When PdS6Br2 (space group P-1, No. 2) (ε_[001] = -1%, uniaxial) is calculated with r²SCAN+rVV10, the cell volume per atom is 23.6 Å3/atom.